DFT results

Rb3BrI2 in P-3m1
functional: WC
volume: 46 Å³/atom